Computed values

r²SCAN gives the (001) surface of Y8As3S4 [C2/m] a surface energy of 0.71 J m-2. r²SCAN+rVV10 gives the (210) surface of ZnBe3Te4 [P-43m] a surface energy of 0.69 J m-2. r²SCAN gives the (221) surface of ZnCu2SiSe3S [Cm] a surface energy of 0.47 J m-2. r²SCAN+rVV10 predicts that the (21-30) surface of Mg-Au-Ga compound MgAu2Ga [P6_3/mmc] has a surface energy of 1.28 J m-2. GGA-PBEsol gives the (210) surface of wurtzite-derived MgGeN2 (remark: may be polar) a surface energy of 1.94 J m-2. r²SCAN gives the (103) surface of Ba-Mg-Cu compound BaMg5Cu2 [Immm] a surface energy of 0.65 J m-2. r²SCAN gives the (111) surface of lanthanum platinum silicide La2Pt3Si [Pmm2] a surface energy of 1.02 J m-2. r²SCAN gives the (001) surface of Sc-Zr compound Sc2Zr [C2/m] a surface energy of 1.37 J m-2. r²SCAN predicts that the (101) surface of Fe-Ir compound Fe11Ir5 [P4/mmm] has a surface energy of 2.51 J m-2. r²SCAN+rVV10 gives the (112) surface of hafnium aluminum germanide HfAl2Ge [I-4m2] a surface energy of 1.42 J m-2. r²SCAN gives the (100) surface of Ti2AuBe2 [P4/mbm] a surface energy of 2.60 J m-2. r²SCAN predicts that the (110) surface of Ti-Zn-Al compound TiZn2Al [P4/mmm] has a surface energy of 1.90 J m-2. r²SCAN gives the (100) surface of magnesium indium gallium telluride MgInGaTe4 [I-4] a surface energy of 0.40 J m-2. r²SCAN predicts that the (100) surface of Zr-Cr-Mn compound ZrCrMn [Pm] has a surface energy of 1.90 J m-2. r²SCAN+D4 gives the (0001) surface of Ge8Te7Se [R3m] (remark: may be polar) a surface energy of 0.35 J m-2. r²SCAN predicts that the (112) surface of Ga2BaB2O7 [Cmcm] has a surface energy of 0.99 J m-2.